First-principles data

formula & space group & case & functional & remark & result \\
\hline
reaction Pt(CH3)2(cod)(g) + CH3CH2OH(g) → Pt(s) + cod(g) + CH3CHO(g) + 2 CH4(g) & - & cod: 1,5-cyclooctadiene & r2SCAN+rVV10//rev-vdW-DF2 & this method missed its lab check, putting depositions too far uphill & electronic contribution to the reaction energy -0.80 eV; Gibbs free energy of reaction at 200 °C and 1 bar partial pressure of each gas -2.37 eV; Gibbs free energy of reaction at 300 °C and 1 bar partial pressure of each gas -2.67 eV; Gibbs free energy of reaction at 400 °C and 1 bar partial pressure of each gas -2.96 eV \\
tetragonal SnO2 (P42/mnm) with 3.12% of the O atoms replaced by Se (1.7×10²¹ cm⁻³) & - & q = 0 dopants in a periodic supercell, undoped-host r2SCAN lattice parameters, site symmetry Cs, scalar-relativistic & LAK on r2SCAN geometries & not checked against measurements; another form is close in energy, and other methods may prefer it & free-carrier-to-dopant ratio n_free/N_dop (carriers in host bands) 0.00 \\
monoclinic HfO2 & P21/c & Mg on Hf's site next to Nb on Hf's site, charge -2, spin 1/2, about C1 symmetry, nucleus: O with 1 Nb at 1.92 Å, 1 Mg at 2.05 Å and 1 Hf at 2.08 Å, 1.92 Å from the atom with the most spin & HSE06 & - & isotropic hyperfine parameter a for ¹⁷O 3.39 MHz; axial component of the ¹⁷O hyperfine tensor, (A∥ − A_iso)/2 -6.03 MHz; CQ(¹⁷O) 2.02 MHz; asymmetry parameter η 0.34; local spin population from Voronoi analysis 0.030 electrons; p contribution to the site's PAW-sphere spin magnetisation 0.003 electrons \\
amorphous InGaZnO4 of low density (5.24 g/cm³) & - & O atom (neighbours Ga at 1.86 Å (which has 3 O), Zn at 1.99 Å (4 O), In at 2.09 Å (5 O); 2.78 Å from the defect) at an O vacancy (charge 0; the missing O was bonded to 2 Ga and 1 Zn; nearest metals Ga at 1.3 Å, Ga at 1.5 Å, Zn at 3.1 Å, Ga at 3.9 Å and In at 3.9 Å), 1 eV broadening, energy scale calibrated to ZnO's measured peak & LAK with a full core hole on r2SCAN geometries & such values missed their lab check; a learned potential made the glass & oxygen K-edge photoabsorption onset (defined by σ reaching 0.25 Mb) 531.22 eV; center of gravity of the O K-edge absorption from 528 to 548 eV 538.42 eV; 1st peak energy in O K-XANES (of 2 peaks) 533.8 eV; energy of the 2nd of 2 maxima in the oxygen K-edge X-ray absorption spectrum 537.5 eV \\
cristobalite-like GeSe2 & I-42d & interstitial Mg & r2SCAN+rVV10 & this charge state isn't settled & Bader charge of the Mg atom in charge state -2 1.66 e \\
the reaction SiHCl3* → SiCl3* + H* on Si-terminated NbSi2(10-12) precovered with 7.8 CH3 per nm² & - & 1.53 nm² cell & r2SCAN+rVV10//rev-vdW-DF2 & the same calculation in rev-vdW-DF2 missed its lab check on clean surfaces' barriers; the surface itself rearranges; the layer rearranges into a higher form than its reference, and a lower one may exist; may include a further rebuilding of the surface; the saddle is mainly another motion than the bond's breaking; the clean surface's value is doubtful & change in apparent activation energy relative to the clean surface, both measured from the gas phase 1.18 eV \\
In_P point defect near the interface of a coherent In0.5Ga0.5As epilayer on InP(001) & - & d = 5.2 Å from interface 1 into InP, NN: 4 In & HSE06 & one site in one model; this method missed its lab check & Fermi contact coupling of 115In at the atom carrying the most spin, charge state +1 -183.6 MHz \\
the aqueous oxidation of the Si-H bond of SiH3-H by H2O2 with HCl & - & 3 further explicit waters, etchant at 1 mol/L, its parts already together, one-step oxidation & LC-ωPBE-D3(BJ)/SMD//B3LYP-D4 & this method missed its lab check; the change with temperature is unreliable & log10 of the Eyring rate constant per bond (s⁻¹) at 80 °C and 1 M preassociated etchant -12.9 \\